Within DFT (PBEsol), N substituting for C in Ba2Ag2CS (P-6m2) (1 in 4) is found to have a substitutional energy of -2.2 eV. BaSrMn₂O₆ (P6₃/mmc, hexagonal) was studied in WC (remark: not the ground state), where its net spin moment equals 0.6 μ_B/atom. Within AM05, a (0 0 1)-oriented surface of PtCuAl₂ (P2₁, monoclinic) (4.8 Å film) (remark: doubtful: it includes the strain energy of another functional's geometry) is found to have a surface energy γ of 1.4 J m⁻². Within r2SCAN meta-GGA, a (0 0 1)-oriented surface of CoNiAl₂ (P2₁, monoclinic) (9.1 Å film) is found to have a work function of 4.4 eV. A neutral Te-on-Ge antisite in Sc2Ge2Te5 (P-3m1) (36-atom cell) was studied in DFT-LDA (remark: doubtful: the moment doesn't fit the electron count, so bands are partly filled on this k-mesh), where its calculated electronic gap between occupied and empty levels equals 0.000 eV. Within r2SCAN+D3(BJ)-ATM, a (0 0 1)-oriented surface of trirutile Li₂TiF₆ (9.1 Å film) is found to have a surface energy γ of 0.4 J m⁻². The (110) surface of ZrSiO4 (I41/amd) (4.7 Å film) was studied in MACE-MPA-0+D3(BJ) (machine-learned potential), where its surface energy γ equals 1.5 J m⁻². Within PW91, silicon replacing aluminum (Si_Al) (site 2 of 2) in NbNiAl₂ (I4̄m2, tetragonal) (1 in 18) (remark: doubtful: it includes the strain energy of another functional's geometry) is found to have a substitutional energy of -0.1 eV. Indium replacing tin (In_Sn) in ZrSnSe₄ (P2/m, monoclinic) (1 in 4) was studied in PBE+D3(BJ), where its substitutional energy equals 0.2 eV. Within DFT (PBEsol), a (112̄0)-oriented surface of wurtzite InN (P6₃mc, hexagonal) (8.8 Å film) is found to have an E_vac − E_CBM of 5.0 eV. Experiment gives InN (P63mc) an electron affinity of 5.8 eV (approximate). A neutral Pt vacancy in PtSSe (P21/m) (24-atom cell, from the pure elements) was studied in PET-OMAD-S (machine-learned potential) (remark: doubtful: it includes the strain energy of another functional's geometry), where its formation energy equals 2.7 eV. Within DFT-LDA, B2CTe (P3m1) is found to have an atomic volume of 12 Å³ per atom. NiPt₂Pd₃Si₃ (Amm2, orthorhombic) was studied in DFT (PBE), where its E_f equals -0.6 eV atom⁻¹. GeSb₂Te₄ (R3̄m, rhombohedral) was studied in DFT-LDA, where its N(E) within ~0.4 eV of EF equals 0.427 states/eV per atom. γ-Ca₃P₂O₈ was studied in DFT (PBE), where its E_f equals -2.8 eV atom⁻¹. As measured, Ca3P2O8 (phase not stated) has a formation enthalpy of -4120.8 kJ/mol (single crystal, 298 K). Within LAK, a neutral W vacancy in WTiO4 (P-421m) (24-atom cell) is found to have a N(E) within ~0.4 eV of EF of 0.186 states/eV per atom.